Computed values

compound & symmetry & case & method & remark & result \\
\hline
hydroxylated monoclinic ZrO$_2$($\bar{1}$11) with a bridging OH coverage of 4.5 per nm², in which 3.0 OH per nm² have been replaced by Cl & - & 1.33 nm² surface cell & r²SCAN+rVV10 & from a provisional projection & ⟨ICOHP⟩ of Cl–Zr bonds, added Cl bound to 1 Zr -3.18 eV; mean Cl-Zr bond order (ICOBI) for added Cl bonded to 1 Zr 0.51 \\
gaseous InMe3(CO)⁻ & - & doublet, anion of: carbonyltrimethylindium & ωB97X-D3(BJ) & - & In partial atomic charge (Hirshfeld) 0.44 e; charge per CH3 ligand (Hirshfeld) -0.33 e; sum of Hirshfeld atomic charges over the CO ligand -0.46 e; Hirshfeld spin population on the In atom 0.15; Hirshfeld spin population on each methyl ligand 0.01; spin population (Hirshfeld) of coordinated CO 0.79 \\
Mg-doped tetragonal (P42/nmc) Hf$_{0.5}$Zr$_{0.5}$O$_2$ with Mg on 3.12% of cation sites and compensating vacancies on 1.56% of O sites & - & in-plane lattice fixed to the polar phase's (111) plane at -1% biaxial strain, most stable orientation of this phase, one Zr$_{16}$Hf$_{15}$MgO$_{63}$ special quasirandom structure & r²SCAN+rVV10 & the tetragonal cell is distorted, and is tetragonal only on average & mean q$_B$(Mg) 1.77 e; mean q$_B$(Hf) 2.73 e; mean q$_B$(Zr) 2.69 e; mean q$_B$(O) -1.36 e \\
H$_2$O adsorbed on the clean NiAl(110) surface & - & associative (non-dissociative) adsorption at 1.08 nm⁻² & r²SCAN+rVV10 & - & shortest adsorbate–surface O–Al distance 2.04 Å; largest-magnitude change in O-H bond length on adsorption (signed) 0.011 Å \\
gas-phase ion-pair dissociation e⁻ + FeI(CO)$_3$ → Fe(CO)$_3$⁺ + I⁻ + e⁻ & - & - & PBE0-D3(BJ)//ωB97X-D3(BJ) & not checked against measurements; a ground state's spin is unsure & thermochemical threshold E$_{th}$(0 K) 6.58 eV \\
amorphous In-Ga-O with In:Ga = 1:2 & - & O atom (bonded to 1 In and 2 Ga; 2.41 Å from the defect) at interstitial H (charge +1; as a hydroxyl; nearest metals Ga at 2.4 Å, Ga at 2.4 Å, Ga at 2.7 Å, Ga at 2.8 Å and Ga at 3.0 Å) & HSE06 on r²SCAN geometries & such values missed their lab check; a learned potential made the glass; includes a lasting rearrangement of the glass & ¹⁷O quadrupole coupling C_Q (eQV_zz/h) 5.86 MHz \\
pre-reactive complex for gas-phase ligand exchange between TiF$_4$ and Al(CH$_3$)$_2$Cl to form TiClF$_3$ and Al(CH$_3$)$_2$F & - & calculated as a singlet & r²SCAN-D4//ωB97X-D3(BJ) & not checked against measurements & H(298 K) − ΣH(free reactants, 298 K) -56.3 kJ mol⁻¹ \\
an antiparallel bilayer of SnSe2 on ZrSe2 in AbC BaC stacking & - & sites lettered from the bottom, anions in capitals, strained to a common lattice & optB86b-vdW & not checked against measurements & potential step (top vacuum minus bottom vacuum) -56.7 mV; frequency of the shearing vibration between rigid layers 11.8 cm⁻¹; wavenumber of the rigid-layer breathing mode 28.9 cm⁻¹ \\
fluorinated MgO(111), with 13.1 bridging F per nm² & - & recoil ejection of MgF from the surface, kick along the outward normal to the group MgF as a whole with ligands that it shared with its neighbours, which has 3 Mg-O, 2 Mg-F and 2 F-Mg bonds to the surface and whose Mg lies 0.96 Å below the highest atom, 0.91 nm² cell at 0 K, one trajectory after a recoil of 14.01 eV & r²SCAN molecular dynamics & - & magnetization integrated over the atomic spheres of the MgF at 56 fs 0.00 μB; magnetization integrated over the atomic spheres of the MgF at 68.31 fs 0.00 μB; magnetization integrated over the atomic spheres of the MgF at 80.33 fs 0.00 μB; magnetization integrated over the atomic spheres of the MgF at 95.18 fs 0.00 μB; magnetization integrated over the atomic spheres of the MgF at 113.89 fs 0.00 μB \\
surface-hydroxylated m-HfO$_2$(001) (7.6 OH_br/nm²) & - & C atom (in C6H17HfN2O; bonded to 3 H and N; one of 2 alike) of the adsorbed product of the step O-Hf(NEtMe)3* + H2O → O-Hf(NEtMe)2(OH)* + HNEtMe (earlier: Hf(NEtMe)4 binds at O-H and loses NEtMe as HNEtMe), 0.95 nm⁻² coverage & HSE06 ΔSCF on r²SCAN+rVV10 geometries & its lab check passed, but had no case like this; the product may have lower forms & C 1s core-level binding energy (CLBE, from the surface's pre-adsorption vacuum level, aligned to one measured peak) 290.30 eV \\
4H-SiC & P63mc & Sr on Si's site, on the 2a site with 4 C neighbours at a mean 1.88 Å & r²SCAN & - & Q$_{Bader}$(Sr), q = +2 1.40 e; Q$_{Bader}$(Sr), q = +1 1.38 e; Q$_{Bader}$(Sr), q = 0 1.35 e; Q$_{Bader}$(Sr), q = -1 1.32 e; Q$_{Bader}$(Sr), q = -2 1.30 e \\
gas-phase reaction ZnCl(NHiPr) → ZnHCl + HN=CMe2 & - & - & transition-state theory on CCSD(T)//PBE0-D3(BJ) & not checked against measurements & lg(k∞/s⁻¹) at T = 200 °C -5.0; lg(k∞/s⁻¹) at T = 300 °C -1.8; lg(k∞/s⁻¹) at T = 400 °C 0.4 \\
SiH(a) → H(a) + Si(a) on the Ru(0001) surface predosed with oxygen to a coverage of 11.8 atoms/nm² & - & surface cell area 1.02 nm² & r²SCAN+rVV10//rev-vdW-DF2 & not checked against measurements & reaction energy with each species adsorbed separately 0.49 eV \\
gas-phase dissociative electron attachment e⁻ + AuMe(NH3) → Au(NH3)⁻ (as loosely held pieces) + CH3 & - & - & ωB97M-V//ωB97X-D3(BJ) & not checked against measurements & thermochemical threshold E$_{th}$(0 K) 1.61 eV \\
an isolated pair of neutral He and Ba atoms & - & lowest electronic state found, head-on collision, by centre-of-mass energy & scalar-relativistic LDA & not checked against measurements & closest-approach distance at 1 eV 2.004 Å; closest-approach distance at 3 eV 1.683 Å; closest-approach distance at 10 eV 1.336 Å; closest-approach distance at 30 eV 1.014 Å; closest-approach distance at 100 eV 0.714 Å; closest-approach distance at 300 eV 0.4865 Å \\
amorphous SiO$_2$ with 4.1 OH/nm² & - & bis(ethylcyclopentadienyl)ruthenium adsorbed on a full inhibitor layer of trimethoxy(phenyl)silane (bound by SiPh(OMe)3 + H* → SiC8H11O2* + CH4O; 2.1 per nm²), less one molecule per cell,, supercell area 1.45 nm², p$_{gas}$ = 10 Pa & transition-state theory on HSE06-D3(BJ)//r²SCAN+rVV10 & not checked against measurements; one patch of a glass that a learned potential made; the reference layer relaxed to a lower form; the slab has a lower form; with estimated vibrations & log10 of the equilibrium fractional coverage by the intact molecule at 250 °C, ignoring reactions -5.1 \\
isolated system of one neutral vanadium atom and one neutral niobium atom & - & lowest-energy spin-unrestricted solution found & scalar-relativistic CCSD(T) & unlike r2SCAN's & number of spin-up minus spin-down electrons with the atoms 1.5 Å apart 0.00 \\
Cl⁻ production by DEA to gas-phase MoOFCl with MoOF as the neutral fragment & - & - & r²SCAN-D4//ωB97X-D3(BJ) & not checked against measurements & thermochemical threshold E$_{th}$(0 K) 0.83 eV \\
BOC(CF$_3$)(CHC(CF$_3$)(O))* dissociation to B* + hfac* on the (111) facet of iridium & - & hfac: hexafluoroacetylacetonate & r²SCAN+rVV10//rev-vdW-DF2 & the same calculation in rev-vdW-DF2 missed its lab check; the barrier may be too low, as DFT didn't follow the whole path; a much lower path may exist & activation energy (E$_a$) relative to the adsorbed reactant state 1.71 eV \\
polar Pca2₁ phase of HfO$_2$ with 6.25 cat.% Al and compensating vacancies on 1.56% of O sites & - & (111) film, -1% biaxial strain, one Hf$_{30}$Al$_2$O$_{63}$ SQS & r²SCAN+rVV10 & - & mean q$_B$(Al) 2.60 e; mean q$_B$(Hf) 2.73 e; mean q$_B$(O) -1.38 e \\
abstraction reaction RuCl₄ + SiCl₃ → RuCl₃ + SiCl₄ in the gas phase & - & - & collision theory for hard spheres 5 Å across & not checked against measurements; no saddle was found, and the real rate may be far lower; needs a change of spin, so may be far slower & log10 of an upper bound on the rate constant in cm³ molecule⁻¹ s⁻¹ (100 °C, doublet path, high-pressure limit) -9.6; log10 of an upper bound on the rate constant in cm³ molecule⁻¹ s⁻¹ (200 °C, doublet path, high-pressure limit) -9.6; log10 of an upper bound on the rate constant in cm³ molecule⁻¹ s⁻¹ (300 °C, doublet path, high-pressure limit) -9.5; log10 of an upper bound on the rate constant in cm³ molecule⁻¹ s⁻¹ (400 °C, doublet path, high-pressure limit) -9.5 \\
bare anatase TiO2(101) & - & ordered monolayer of the amine C10H6F17N (R-NH2 → RNH2*, R = 1H,1H,2H,2H-perfluorodecyl), 2.58 molecules per nm², 1 per cell & rev-vdW-DF2 & this kind of calculation missed its lab check; such tilts were far too large & off-normal tilt of the molecular chains 49 degrees \\
silicon & Fd$\bar{3}$m & periodically ordered alloy containing 1 Al_Si per 16 Si lattice sites, neutral Si$_{15}$Al supercell, space group F$\bar{4}$3m, uniaxial tension along [111], all other stress components relaxed & r²SCAN & - & lateral strain ε$_{lat}$ parallel to [1$\bar{1}$0] at 1% axial extension -0.3 %; lateral strain ε$_{lat}$ parallel to [1$\bar{1}$0] at 2.5% axial extension -0.6 %; lateral strain ε$_{lat}$ parallel to [1$\bar{1}$0] at 5% axial extension -1.2 %; lateral strain ε$_{lat}$ parallel to [1$\bar{1}$0] at 7.5% axial extension -1.5 %; lateral strain ε$_{lat}$ parallel to [1$\bar{1}$0] at 10% axial extension -1.8 %; lateral strain ε$_{lat}$ parallel to [1$\bar{1}$0] at 12.5% axial extension -2.0 % \\
isolated system of one neutral aluminum atom and one neutral molybdenum atom & - & lowest-energy electronic solution found, head-on encounter, energy as E$_{CM}$ & scalar-relativistic Hartree-Fock & not checked against measurements & closest-approach distance at 1000 eV 0.512 Å; closest-approach distance at 3000 eV 0.3397 Å \\
an antiparallel bilayer of HfS2 sliding from AbC AcB to AbC BaC stacking & - & at -4% biaxial strain, sites lettered from the bottom, anions in capitals & DFT-LDA & the same calculation in r2SCAN+rVV10 missed its lab check & shear domain wall width (Frenkel-Kontorova model) 5.03 nm \\
TaCl$_5$ on an a-Al$_2$O$_3$ surface with an OH density of 7.2 nm⁻² & - & associative (non-dissociative) adsorption at 0.90 nm⁻² & r²SCAN+rVV10 & not checked against measurements; one small patch, and a learned potential made the glass; the surface is metastable, as it has a lower form; a bond of the surface opens & E$_{ads}$ (negative for stable adsorption) -2.13 eV \\
HNMe2 adsorbed on bare Cu(100) & - & associative (non-dissociative) adsorption at 0.99 nm⁻² & r²SCAN+rVV10 & this method missed its lab check & E$_{ads}$ (negative for stable adsorption) -1.16 eV \\
amorphous Si$_3$N$_4$ with 4.3 NH$_2$ and 4.3 NH per 100 Å² of surface & - & reaction [C11H19O2]* + RuO4 → [C11H19O2]O2RuO2* at a full inhibitor layer of 2,2,6,6-tetramethyl-3,5-heptanedione (enol) (bound by Hthd + NH2* → C11H19O2* + NH3; 1.7 per nm²), less one molecule per cell,, supercell area 1.16 nm², p$_{gas}$ = 10 Pa & transition-state theory on r²SCAN+rVV10 & not checked against measurements; its edge-sharing tetrahedra may be unusually reactive; one patch of a glass that a learned potential made; the reference layer relaxed to a lower form; the slab has a lower form; with estimated vibrations & activation energy for reaction out of the adsorbed state from the Arrhenius equation at 250 °C 0.48 eV; base-10 logarithm of the Arrhenius A factor for reaction from the adsorbed precursor state in s⁻¹ at 250 °C 12.0; log10(k/s⁻¹) from the adsorbed state at 250 °C 7.4; log k$_b$ (base 10, backward reaction, s⁻¹) at 250 °C 1.1; log10 of the forward rate per site in s⁻¹ at 250 °C, ignoring the reverse reaction 2.7 \\
cubic cobalt monosilicide & P2$_1$3 & $\mathrm{Pd_{Si}}$ & RPBE & not checked against measurements; it's magnetic in only some functionals & formation energy relative to the most stable Pd site in the extreme Co-rich limit, where a native defect has zero formation energy 0.00 eV; formation energy relative to the most stable Pd site in the extreme Si-rich limit, where a native defect has zero formation energy 2.98 eV; formation energy relative to the most stable Pd site, at the midpoint of the chemical potential range 1.25 eV \\
substitutional Y on the Hf site paired with one oxygen vacancy at the head-to-tail 90° (011) domain wall in Pca2₁ Hf$_{0.5}$Zr$_{0.5}$O$_2$ & - & a twin that exchanges b and c, by the operation (a,c,b), cations ordered in planes that alternate along a, charge +1, defect at (0, 0, 0) and (0.25, -0.25, -0.25) of the non-polar parent's cell, 3-fold O site, one defect per 75 Å² of wall, wall moving with oxygen staying in its cation tetrahedron & r²SCAN+rVV10 & not checked against measurements & intrinsic domain-wall motion barrier (no defect) for the same wall area 0.067 eV \\
tetragonal Sr$_2$Cu$_6$P$_5$ & I4/mmm & geometry optimized at the r²SCAN level & GGA-PBEsol & - & average Fermi velocity 5.87 ×10⁵ m/s \\
the gas-phase dissociative ionization e⁻ + IrH2 → IrH⁺ + H + 2 e⁻ & - & - & CCSD(T)//ωB97X-D3(BJ) & not checked against measurements & thermochemical threshold E$_{th}$(0 K) 11.84 eV \\